{"formula": "ScTaO4", "sg": "Pc", "xc": "vdW-DF-C09", "CBM effective mass [m_0]": 1.34}